Calculated properties

PET-MAD-S 1.6 (machine-learned potential) run on HfNbAl6 (C2/m) finished: mean atomic volume = 16.4 Å³/atom
LAK run on Li3Ag (Fm-3m), neutral Ag-on-Li antisite defect (next to 8 Li), 32 atoms per supercell finished: density of electronic states g(E) within roughly 0.4 eV on either side of the Fermi level = 0.337 states/eV per atom
PET-OMAD-S (machine-learned potential) run on ZrSnTi2Se8, two-dimensional structure finished: formation enthalpy = -0.92 eV/atom
optB88-vdW run on TiSi2-type TiGe2(100) slab, 5.0 Å thick finished: vacuum work function = 3.92 eV
PBE run on Ti5C2N3 (I4/mmm) finished: density of electronic states g(E) within roughly 0.4 eV on either side of the Fermi level = 0.347 states/eV per atom
LDA run on hexagonal Na3Sb finished: calculated band gap Eg = 0.51 eV [lab value: band gap = 1.1 eV (hexagonal, Na3As type, n-type)]
PBE run on ordered Mg0.25Cd0.75O(010) slab (Cm), 5.3 Å thick finished: nearest-neighbor distance averaged over all atoms = 2.047 Å, film thickness measured between the outermost atomic centers = 3.773 Å, shortest nearest-neighbor distance = 1.907 Å
rSCAN run on corundum-type In2O3 (R-3c), (0001) surface, 9.6 Å film (remark: doubtful: it includes the strain energy of another functional's geometry) finished: surface energy = 1.45 J/m²